{"formula": "ordered Mg0.5Cd0.5GeAs2", "sg": "I-4", "case": "O_As center", "xc": "r2SCAN+rVV10 with HSE06 band edges", "(-/0) defect level above the top of the valence band [eV]": 0.54, "(-/0) defect level below the bottom of the conduction band [eV]": 0.58}
{"formula": "bixbyite In2O3", "sg": "Ia-3", "case": "Si_In-Vac_In pair", "xc": "r²SCAN", "metastable (-/0) defect level above the top of the valence band [eV]": 1.43, "metastable (2-/-) defect level above the top of the valence band [eV]": 0.91}
{"formula": "monoclinic GaAlO3", "case": "O_i center", "xc": "r2SCAN with HSE06 band edges", "(0/+) defect level above the top of the valence band [eV]": 1.27, "(0/+) defect level below the bottom of the conduction band [eV]": 3.87, "(2-/0) defect level above the top of the valence band [eV]": 3.30, "(2-/0) defect level below the bottom of the conduction band [eV]": 1.83}
{"formula": "β-CoAl", "case": "Si at infinite dilution", "xc": "r²SCAN", "remark": "it replaces Al; with a chemical potential of -1.07 eV for the replaced atom", "solution energy referenced to the solute's elemental chemical potential [eV]": -1.01}
{"formula": "wurtzite GaN", "sg": "P63mc", "case": "As_N-H_i pair", "xc": "HSE06", "remark": "shallow levels aren't counted", "highest charge state in which the defect is stable [e]": 1, "lowest stable charge state [e]": -1}
{"formula": "Ca2Al2Sn2O9", "sg": "Pbcn", "case": "Sm_Ca center", "xc": "HSE06", "remark": "further charges may be stable; 4f levels left out", "(0/+) defect level above the top of the valence band [eV]": 4.78, "(0/+) defect level below the bottom of the conduction band [eV]": 0.06}
{"formula": "Ti2Ni2AlBi", "sg": "I-42d", "case": "Bi vacancy, in the growth that favours it most", "xc": "r2SCAN with HSE06 band edges", "midgap formation energy [eV]": 3.97}
{"formula": "rutile SnO2", "sg": "P42/mnm", "case": "Al_Sn-Al_Sn pair", "xc": "r²SCAN", "lowest energy found at a separation of 4.76 Å relative to the nearest-neighbor pair (charge state -2) [eV]": -0.21}
{"formula": "SrCa6Ag2", "sg": "C2/m", "case": "(010) surface, ending in SrCa6Ag2 over SrCa6Ag2", "xc": "r²SCAN", "surface formation energy [J/m^2]": 0.58}
{"formula": "La3Pd4Si4", "sg": "Immm", "case": "(100) surface, ending in La3Pd4Si4 over La3Pd4Si4", "xc": "r²SCAN", "half the trace of the surface stress tensor (tensile positive) [N/m]": 1.1}
{"formula": "BaPd2Sb2", "sg": "I4/mmm", "case": "(103) surface, ending in Pd over Sb", "xc": "r2SCAN+rVV10", "E_vac − E_F [eV]": 3.71}
{"formula": "Bi2TiO5", "sg": "Pnma", "case": "(101) facet, terminated by half a plane of O over O, Ti, half a plane of O and Bi", "xc": "r²SCAN", "surface formation energy [J/m^2]": 0.50}
{"formula": "Y3GaS6", "sg": "Cmc21", "case": "(110) facet, terminated by S over Y, S and S, from the bulk band edges", "xc": "r²SCAN", "ionisation energy [eV]": 6.07}
{"formula": "K2SrP4O12", "sg": "I-4", "xc": "r²SCAN", "enthalpy of formation [eV/atom]": -2.60}
{"formula": "CaMgSe2", "sg": "R-3m", "case": "Al_Mg center", "xc": "r2SCAN with HSE06 band edges", "(0/+) defect level above the top of the valence band [eV]": 2.54, "(0/+) defect level below the bottom of the conduction band [eV]": 0.83, "(-/0) defect level above the top of the valence band [eV]": 2.89, "(-/0) defect level below the bottom of the conduction band [eV]": 0.48}
{"formula": "cristobalite-like BPO4", "case": "N_O center", "xc": "HSE06", "(0/+) defect level above the top of the valence band [eV]": 1.53, "(0/+) defect level below the bottom of the conduction band [eV]": 7.98, "(-/0) defect level above the top of the valence band [eV]": 3.89, "(-/0) defect level below the bottom of the conduction band [eV]": 5.62}
{"formula": "Sr2GeO4", "sg": "Fddd", "case": "Tb_Sr center, in the growth regime where the defect forms most readily", "xc": "r2SCAN with HSE06 band edges", "midgap formation energy [eV]": -0.37}
{"formula": "YNiGa4", "sg": "Cmcm", "case": "(100) facet, terminated by YNiGa4 over YNiGa4", "xc": "r²SCAN", "surface formation energy [J/m^2]": 1.20}
{"formula": "Ca2NiWO6", "sg": "P21/c", "case": "(001) surface, ending in half a plane of Ca2O2 over 2 O", "xc": "r2SCAN+U", "surface formation energy [J/m^2]": 1.42}
{"formula": "Sn3(PO4)F3", "sg": "R3", "case": "(11-20) facet, terminated by Sn over F, from the bulk band edges", "xc": "HSE06", "ionisation energy [eV]": 6.88}
{"formula": "theta-Al2O3", "case": "Ga_Al-H_i pair", "xc": "r²SCAN", "(-/+) defect level above the top of the valence band [eV]": 3.45}
{"formula": "Ir3Se8", "sg": "R-3", "case": "Co at infinite dilution", "xc": "r²SCAN", "remark": "it replaces Ir; with a chemical potential of -1.3 eV for the replaced atom", "solution energy referenced to the solute's elemental chemical potential [eV]": -1.31}
{"formula": "FeSO4", "sg": "Pnma", "case": "(011) surface, ending in half a plane of FeO2 over O", "xc": "r2SCAN+U", "surface relaxation Δz of the outer Fe atoms (relative to the slab center, outward positive) [Å]": -0.93, "surface relaxation Δz of the outer O atoms (relative to the slab center, outward positive) [Å]": 0.07}
{"formula": "T-YTaO4", "sg": "I41/a", "case": "Y_i center, in the growth regime where the defect forms most readily", "xc": "r2SCAN with HSE06 band edges", "remark": "further charges may be stable", "midgap formation energy [eV]": 3.32}